First-principles data

Ge dangling bond (backed by two Ge and one Si) with added OH near the interface of SiO2 on relaxed Si0.25Ge0.75(001), z = 0.5 Å into Si$_{0.25}$Ge$_{0.75}$, with z = 0 at interface 2
functional: HSE
remark: one site in one model; the site was built around H, so may be tight; a lower structure may be missing; not checked against measurements
binding energy (positive if bound) relative to a free OH radical, charge 0 before and after: 3.73 eV
ΔE$_{b}$ (positive if bound) relative to a free OH radical for E$_{F}$ = E$_{VBM}$(Si$_{0.25}$Ge$_{0.75}$): 3.73 eV
passivation energy relative to a free OH radical (positive for binding), mid-gap Fermi level in Si$_{0.25}$Ge$_{0.75}$: 3.33 eV
OH binding energy (positive = bound), free-radical reference, Fermi level at the bottom of the Si$_{0.25}$Ge$_{0.75}$ conduction band: 2.92 eV